{"compound": "fluorine-terminated m-ZrO2(-111) with a F surface density of 18.0 nm⁻²", "system": "reaction Zr* + pyridine(g) → Zr(py)* (py = pyridine) at a top Zr atom (originally bonded to 6 F; already out on the surface, 6.4 Å from its lattice site), on a reconstructed surface, cell area 1.33 nm²", "method": "RPBE//r²SCAN+rVV10", "remark": "not checked against measurements; includes a rearrangement of the surface; the surface has many rebuilt forms, and lower ones may exist; the surface is metastable, as it has a lower form", "ligand-uptake reaction energy [eV]": -0.21}
{"compound": "β-ZrF4 (100) facet", "system": "reaction Zr(OiPr)3* + F* + iPrOH(g) → Zr(OiPr)4* + HF(g) at a top Zr atom (originally bonded to 6 F), 1.54 nm² surface cell", "method": "rev-vdW-DF2//r²SCAN+rVV10", "remark": "not checked against measurements; a state may be metastable", "ligand-uptake reaction energy [eV]": 0.08}
{"compound": "fluorinated α-Al2O3(0001), with 10.2 F per nm²", "system": "reaction Al(NMe2)* + F* + Ga(NMe2)3(g) → Al(NMe2)2* + GaF(NMe2)2(g) at a top Al atom (originally bonded to 3 F and 3 O), in a rebuilt form of the surface, 1.37 nm² cell", "method": "RPBE//r²SCAN+rVV10", "remark": "not checked against measurements; the surface has many rebuilt forms, and lower ones may exist", "ligand-uptake reaction energy [eV]": 0.03}
{"compound": "SnF4(001) facet", "system": "reaction SnH* + F* + H2(g) → SnH2* + HF(g) at a top Sn atom (originally bonded to 6 F), 1.65 nm² surface cell", "method": "rev-vdW-DF2//r²SCAN+rVV10", "remark": "not checked against measurements; a state may be metastable", "ligand-uptake reaction energy [eV]": 0.36}